Calculated properties

[r²SCAN] tetragonal AgTe2Se [I4/mmm, no. 139] (remark: doubtful: the cell and its end members may not have kept one structure): mixing enthalpy with respect to Im-3m AgTe3 and Im-3m AgSe3 = -28.12 meV atom⁻¹